Simulation summary

Compound  Symmetry  System  Functional  Remark  Result
the reaction TiI4* + AlH2* → AlH2I* + TiI3* on Al-terminated γ-TiAl(110)  -  -  harmonic transition-state theory on RPBE//rev-vdW-DF2  a bond is so stretched that an adsorbate may be little more than its pieces; may include the slab's own magnetism; the path may rise further; only an estimate, as no saddle converged  log10 of the backward rate constant in s⁻¹ (300 °C, per site at unit coverages) 0.4
(101) surface of α-cristobalite SiO₂ with a single-silanol density of 4.9 nm⁻²  -  Si atom (in C3H9OSi; bonded to O and 2 C, and to O of the surface) of the adsorbed product of the step O-SiMe3* + H2O2 → O-SiMe2(OMe)* + H2O (earlier: SiMe3(NMe2) binds at O-H and loses NMe2 as HNMe2), surface coverage 0.61 nm⁻²  r²SCAN on r²SCAN+rVV10 geometries  the product may have lower forms  Bader charge of Si (ground state) 3.01 e; Bader charge of Si (with the core hole, counting its charge) 2.57 e; adsorbate's gain of Bader electrons with the core hole (which overstates the charge transfer) 0.20
monoclinic HfO₂  -  Tc incorporated on the Hf sublattice, net spin moment: 3 μB for charge 0, 2 μB for charge -1  HISS  the host also self-traps holes; such values missed their lab check  vertical emission energy if radiative (hole capture at charge -1) 3.41 eV; vertical photoionization energy (hole release from charge 0) 5.28 eV
W on In's site with added H near the interface of amorphous Al2O3 on amorphous In3GaZn2O8  -  0.3 Å into the amorphous In3GaZn2O8 from interface 1  DFT-r2SCAN  one site in one model; one charge is only metastable; the glass itself may hold the carrier; the same calculation in HSE06 missed its lab check  transition level above valence band of amorphous In3GaZn2O8 (+4/+3) 1.80 eV; transition level above valence band of amorphous In3GaZn2O8 (+4/+2) 1.53 eV; transition level above valence band of amorphous In3GaZn2O8 (+3/+2) 1.25 eV
diamond cubic Si  Fd-3m  O interstitial defect neighboring a H interstitial defect, Cs geometry, charge q = +1  RPBE at r²SCAN's lattice  -  mean distance from H to 2 Si neighbours (for the defect's H, 64-site cell, one k-point) 1.617 Å; mean distance from O to 2 Si neighbours (for the defect's O, 64-site cell, one k-point) 1.657 Å
TiN (100), bare  -  MoOCl4 adsorbed on a full inhibitor layer of butanal (bound by butanal → C4H7O* + ½ H2; 5.6 per nm²), less one molecule per cell,, 10 Pa gas pressure, 1.78 nm² cell  transition-state theory on rev-vdW-DF2//r²SCAN+rVV10  not checked against measurements; its electronic state is in doubt; the adsorbed precursor is ionized, so this holds only at about one per cell; with estimated vibrations  log10 of the equilibrium fractional coverage by the intact molecule, ignoring reactions (400 °C) -3.7
β-Si3N4(0001) with 6.0 OH and 6.0 NH per nm², carrying the product of Mo(CO)6 → Mo(CO)5* + CO  -  reaction Mo(CO)5* + H2 → Mo(CO)5(H2) (which leaves the surface), simulation cell cross-section 1.50 nm²  optB88-vdW//r²SCAN+rVV10  not checked against measurements; the slab has a lower form  reaction energy (from the separated reactants to the adsorbed products) 0.01 eV; reaction energy (from the separated reactants to the separated products) 0.64 eV; desorption energy of the gaseous product 0.63 eV
parallel SnSe₂ (top)/ZrSe₂ (bottom) bilayer along the AbC AbC → AbC BcA sliding path  -  anion positions in capital letters, lowest plane first, strained to remove the lattice mismatch  optB86b-vdW  not checked against measurements  lattice constant 3.796 Å; change in the electrostatic potential step (vacuum above minus below) -56.1 mV; switchable 2D polarization (half the magnitude of the change in the vertical dipole per area) 0.248 pC/m
SiCl₂I* → SiClI* + Cl* on the Si-terminated NiSi₂(111) surface  -  -  harmonic transition-state theory on RPBE//rev-vdW-DF2  -  log10 of the forward rate constant in s⁻¹ (200 °C) 2.1; log10 of the forward rate constant in s⁻¹ (300 °C) 3.9; log10 of the forward rate constant in s⁻¹ (400 °C) 5.2; log10 of the backward rate constant in s⁻¹ (300 °C, per site at unit coverages) 2.8
Au adatom on AuAl(001) (P21/m, Al termination)  -  ideal truncation of the bulk, most favorable termination, lattice angle β = 92°  DFT-PBEsol  the same calculation in r2SCAN missed its lab check on pure metals' adatoms; its lowest form is Al vacancy plus Al adatom plus Au adatom; a lower path may exist; this ideal face wouldn't be stable in equilibrium  migration barrier (along [010]) 0.52 eV; activation energy of diffusion, formation plus migration (along [010], stoichiometric crystal at 300 °C) 0.83 eV; migration barrier counted from the lowest metastable state on its path (along [010]) 0.42 eV; migration barrier (across [010]) 0.98 eV; activation energy of diffusion, formation plus migration (across [010], stoichiometric crystal at 300 °C) 1.30 eV; migration barrier counted from the lowest metastable state on its path (across [010]) 0.89 eV
a shorted capacitor of wurtzite Al0.67Sc0.33N (0001) between Ti-ended TiN(111) electrodes  -  8 cation planes thick, ordered alloy with zigzag chains of the rarer cation, rock-salt TiN strained to fit the film, abrupt single-domain model, with 1/3 N removed for each outermost cation at its top interface, polarized away from the top interface  TASK on r²SCAN+rVV10 geometries  not checked against measurements; the electrode is strained by up to 5.6%  shift of the top interface's electron barrier from the stoichiometric interface's -0.33 eV
Ru(10-15) (stepped surface) with Pt on one top-plane Ru site  -  -  RPBE on rescaled rev-vdW-DF2 geometries  the same calculation in rev-vdW-DF2 missed its lab check on pure metals  substitution energy (Pt taken from solid Pt, Ru returned to solid Ru) -0.86 eV; segregation energy (from the like site 3.9 Å deep, negative if this site is favored) -0.85 eV
InGaZnO₄ quenched into the amorphous state at 270 K ps⁻¹  -  Zn atom (bonded to 4 O at 1.96 to 2.10 Å), no defects, quench #8  HSE06 on r²SCAN geometries  such values missed their lab check; a learned potential made the glass  quadrupole coupling C_Q of ⁶⁷Zn -23.0 MHz
MoO(C2H4)F3 adsorbed on Mo(110)  -  -  RPBE//rev-vdW-DF2  the same calculation in rev-vdW-DF2 missed its lab check  formation energy (against Mo(s), CH4(g), HF(g), H2O(g) and H2(g)) -0.88 eV
gas-phase reaction TeCl2 + NH3 → TeCl(NH2) + HCl  -  -  transition-state theory on CCSD(T)//PBE0-D3(BJ)  not checked against measurements; the saddle lies below the separated products; the barrier from the reactants' complex may be much higher  log10 of the rate per molecule in s⁻¹ under 100 Pa of the co-reactant (200 °C) 0.0; log10 of the rate per molecule in s⁻¹ under 100 Pa of the co-reactant (300 °C) 0.4; log10 of the rate per molecule in s⁻¹ under 100 Pa of the co-reactant (400 °C) 0.7
amorphous GeO₂ network  -  reaction Ge-O + HF → Ge-F + H-O of one molecule with one Ge-O bond, attack on Ge bonded to 4 O, cleaving one 1.77 Å bond to O that bridges 2 Ge at 114°, site chosen for low product energy  r²SCAN+rVV10  a learned potential made the glass  zero-point correction to the energy of the molecule beside the bond before it reacts (relative to the free gas and the empty glass) 0.05 eV; zero-point correction to the transition-state energy (relative to the free gas and the empty glass) 0.01 eV; zero-point correction to the reaction energy (from the free gas and the empty glass) 0.11 eV
Mn_Zr in free-standing monolayer 1T-ZrS₂  -  -  r²SCAN+rVV10  the carrier is lower when delocalised; one charge is never the lowest in HSE06 (negative U); such values missed their lab check  transition level above valence band (+2/+1) 0.32 eV; transition level below conduction band (+2/+1) 1.22 eV; transition level relative to the vacuum level (+2/+1) -6.48 eV; transition level above valence band (+1/0) -0.84 eV; transition level below conduction band (+1/0) 2.37 eV; transition level relative to the vacuum level (+1/0) -7.64 eV
free-standing (001) slab of tetragonal (P42/nmc) ZrO₂ with 7 cation layers  -  indexing cell: 3.6 × 3.6 × 5.2 Å, adsorbates: none  r²SCAN on r²SCAN+rVV10 geometries  not checked against measurements  surface energy (mean of both faces) 1.38 J/m2; energy relative to the bulk monoclinic (P21/c) phase 398.5 meV per cation; energy of the crystal that it was cut from relative to the bulk monoclinic (P21/c) phase 79.8 meV per cation; magnitude of the difference between its faces' vacuum levels 0.02 eV
one scandium atom on an unsupported, defect-free monolayer of 1H-NbS₂  -  -  rev-vdW-DF2  not checked against measurements  barrier to pass through the sheet from where it lands 3.77 eV
antipolar orthorhombic (Pbca) Hf0.5Zr0.5O2 with Pb on 9.38% of the cation sites and compensating vacancies on 4.69% of the O sites  -  stress-free, one quasi-random Zr15Hf14Pb3O61 cell  HSE06 on r²SCAN+rVV10 geometries  not checked against measurements  highest filled level relative to the polar Pca21 phase's (aligned at the anions) 0.06 eV; lowest empty level relative to the polar Pca21 phase's (aligned at the anions) 0.04 eV
In-Ga-O in the amorphous phase (In:Ga at. ratio 3:1)  -  no defects  DFT-r2SCAN  such values missed their lab check, which had only other elements; a learned potential made the glass  mean size of the quadrupole coupling C_Q of ¹¹⁵In (mean over 4 quenched samples) 207 MHz; mean size of the quadrupole coupling C_Q of ¹¹⁵In (lowest of 4 quenched samples) 194 MHz; mean size of the quadrupole coupling C_Q of ¹¹⁵In (highest of 4 quenched samples) 219 MHz; scatter (1σ) of the mean size of the quadrupole coupling C_Q of ¹¹⁵In (over 4 quenched samples) 12 MHz
amorphous MgSiO₃ network  -  reaction Si-O + H2O → Si-OH + H-O of one molecule with one Si-O bond, at one 1.55 Å bond of the attacked SiO4 unit, selected for low transition-state energy, the leaving O bridging 1 Si and 1 Mg at an angle of 151°  transition-state theory on r²SCAN+rVV10  not checked against measurements; a learned potential made the glass; other bonds change too; may be several orders of magnitude too high; the search is unsure in glasses with a metal; includes the molecule's move from another atom, where it may react more easily; rough, as the saddle's unstable mode wasn't resolved; the attacked bond doesn't fully break; no tunnelling or back reaction  log10 of the rate constant in s⁻¹ (once the molecule is beside the bond, 25 °C) 5.2
cyclo[CCCH₂CH₂CCHCH₂CH₂]* + O* → cyclo[CCCH₂CH₂CCCH₂CH₂]* + OH* on Ir(211)  -  -  harmonic transition-state theory on rev-vdW-DF2  this method missed its lab check on barriers; a much lower path may exist  log10 of the forward rate constant in s⁻¹ (200 °C, per site at unit coverages) -8.4; log10 of the forward rate constant in s⁻¹ (300 °C, per site at unit coverages) -4.6; log10 of the forward rate constant in s⁻¹ (400 °C, per site at unit coverages) -2.0; log10 of the backward rate constant in s⁻¹ (300 °C, per site at unit coverages) -2.1
I_Se in free-standing monolayer 2H-WSe₂  -  -  DFT-HSE06  a lower bound, as the guest's own compounds aren't counted; not checked against measurements  formation energy when neutral (W-rich, with I from solid I) 1.57 eV; formation energy when neutral (Se-rich, with I from solid I) 2.54 eV
bare AlN(10-10)  -  band of the antisymmetric C-H stretch of CH3 bonded to N (4 modes per cell) at the reacting site after the step SiMe3(NMe2) → SiMe3* + NMe2*, supercell cross-section 0.9 nm²  rev-vdW-DF2  the product may have lower forms  harmonic wavenumber (intensity-weighted mean) 2882 cm-1
bare Cu(111)  -  intact adsorbed BuOH, coverage 1.14 per nm²  r²SCAN on r²SCAN+rVV10 geometries  -  work function with the adsorbate 3.85 eV
amorphous In-Ga-Zn oxide (In:Ga:Zn = 2:1:1)  -  O atom (bonded to 1 In and 2 Ga; 3.27 Å from the defect) at an O vacancy holding one H (charge +1; as H on metal; the missing O was bonded to 1 In and 2 Ga; nearest metals Ga at 1.8 Å, In at 2.0 Å, Ga at 2.7 Å, Zn at 3.2 Å and In at 3.3 Å)  DFT-r2SCAN  such values missed their lab check; a learned potential made the glass; the sign means little, as η is near 1  quadrupole coupling C_Q of ¹⁷O -5.13 MHz; field-gradient asymmetry η 0.92
isolated system of two neutral rhodium atoms  -  lowest electronic state found, relative to the separated-atom limit  scalar-relativistic LDA  not checked against measurements  interaction energy (0.8 Å apart) 544.2 eV; interaction energy (0.9 Å apart) 316.8 eV; interaction energy (1 Å apart) 188.4 eV; interaction energy (1.1 Å apart) 113.1 eV; interaction energy (1.2 Å apart) 67.70 eV; interaction energy (1.3 Å apart) 39.81 eV
gaseous La(Me-amd)3  -  Me-amd: N,N'-dimethylacetamidinato  PBE0-D3(BJ)  -  dipole moment 0.05 D; HOMO energy -5.23 eV; calculated HOMO-LUMO gap 4.87 eV; zero-point energy 1024.2 kJ/mol; standard entropy at 298 K 794 J/(mol K); harmonic wavenumber of the strongest infrared band 1600 cm-1
gas-phase dissociative electron attachment e⁻ + LaCl2(SMe) → LaCl2⁻ + SMe  -  -  ωB97M-V//ωB97X-D3(BJ)  not checked against measurements  thermochemical threshold energy at 0 K 2.51 eV
gas-phase dissociative ionization e⁻ + AlMe(AsH3) → Al(AsH3)⁺ + CH3 + 2 e⁻  -  -  PBE0-D3(BJ)//ωB97X-D3(BJ)  not checked against measurements  thermochemical threshold energy at 0 K 8.28 eV
gaseous Ru(PhEt)  -  name: (ethylbenzene)ruthenium  binary-encounter-Bethe (BEB) theory on Hartree-Fock orbitals with an ωB97M-V threshold  not checked against measurements; Hartree-Fock's electronic state may differ from DFT's  peak total electron-impact ionization cross section 25.4 Å²; electron energy at the peak of the ionization cross section 72 eV